Computed values

Sc3PdAu2 (P4/mmm) was studied in r²SCAN, where its compression modulus equals 118 GPa. Within r²SCAN, Fe2Co5 (C2/m) is found to have a compression modulus of 200 GPa. Within r²SCAN, Sr6NbO8 (Fm-3m) is found to have a compression modulus of 94 GPa. Ba2MgAu3Ge4 (P-4m2) was studied in r²SCAN, where its compression modulus equals 69 GPa. Within r²SCAN, Ca2Mg4Zn3 (C2/m) is found to have a compression modulus of 38 GPa. Within r2SCAN+rVV10, C6H8Cl4N4Pd (P21/c) is found to have a compression modulus of 25 GPa. Zr3Rh2Ga4 (P-6) was studied in r²SCAN, where its compression modulus equals 146 GPa. FeCoCuGe2 (Pmma) was studied in r²SCAN, where its compression modulus equals 131 GPa.